DFT results

Ga6Al4As5P3Sb2 (C2) by GFN1-xTB (tight binding) -> energy of mixing from Ga3Al2P4Sb and Ga3Al2As4Sb in the Imm2 structure -5.610 meV/atom